Calculations on a surface Zn atom (bonded to 3 O, and to Si of the adsorbate; 0.3 Å above the adsorbate-free surface's top heavy atom) beside the adsorbed product of the step SiCl3* → SiCl2* + Cl* (earlier: Si2Cl6 dissociates at its bond to SiCl3; SiCl3 = trichlorosilyl) on pristine (101̄0)-oriented slab of wurtzite-phase ZnO (coverage 0.75 × 10¹⁴ cm⁻²) with HSE06 ΔSCF on r2SCAN+rVV10 geometries (remark: its lab check passed, but had no case like this; its calibration, in a metal, may not carry over; the product may have lower forms) yield a binding energy E_b of the zinc 2p3/2 level with respect to the vacuum level of the surface without adsorbates (calibrated to one measured line) of 1026.62 eV.